Calculated properties

Calculations on p-type transport in YTaO4 (yttrium tantalate) [No. 14] with r2SCAN + spin-orbit coupling yield a Seebeck coefficient at 600 K and a carrier concentration of 1e+18 cm⁻³ of 733 μV/K, a Seebeck coefficient at 600 K and a carrier concentration of 1e+19 cm⁻³ of 535 μV/K, a Seebeck coefficient at 600 K and a carrier concentration of 1e+20 cm⁻³ of 338 μV/K and a Seebeck coefficient at 600 K and a carrier concentration of 1e+21 cm⁻³ of 148 μV/K.
With HSE, we obtain for p-type transport in ErAgGe [No. 189] a Seebeck coefficient at 600 K and a carrier concentration of 1e+18 cm⁻³ of -18 μV/K, a Seebeck coefficient at 600 K and a carrier concentration of 1e+19 cm⁻³ of -17 μV/K, a Seebeck coefficient at 600 K and a carrier concentration of 1e+20 cm⁻³ of -9 μV/K and a Seebeck coefficient at 600 K and a carrier concentration of 1e+21 cm⁻³ of 45 μV/K.
Calculations on p-type transport in ScTaIr2Sb2 [No. 31] with r2SCAN + spin-orbit coupling (remark: The undoped crystal's own electrons and holes change the coefficient by 10 μV/K or more up to 10¹⁹ per cm³ at 900 K, and the second set's often at heavier doping and lower temperature too. Those values hang on the gap, and on giving electrons and holes the same relaxation time. HSE06 gives these bands a gap of 1.12 eV) yield a Seebeck coefficient at 600 K and a carrier concentration of 1e+18 cm⁻³ of 571 μV/K, a Seebeck coefficient at 600 K and a carrier concentration of 1e+19 cm⁻³ of 378 μV/K, a Seebeck coefficient at 600 K and a carrier concentration of 1e+20 cm⁻³ of 187 μV/K and a Seebeck coefficient at 600 K and a carrier concentration of 1e+21 cm⁻³ of 60 μV/K.
Calculations on electrons in the conduction band of Cu2Al2TeS3 [No. 5] with HSE06 + spin-orbit coupling yield a Seebeck coefficient at 600 K and a carrier concentration of 1e+18 cm⁻³ of -424 μV/K, a Seebeck coefficient at 600 K and a carrier concentration of 1e+19 cm⁻³ of -233 μV/K and a Seebeck coefficient at 600 K and a carrier concentration of 1e+20 cm⁻³ of -97 μV/K.